high quartz (SiO2) by r2SCAN meta-GGA -> energy relative to the P6422 structure 0.00 meV/atom
rutile TiO2 in P42/mnm by GFN1-xTB (tight binding) -> energy relative to the P6422 structure -120.0 meV/atom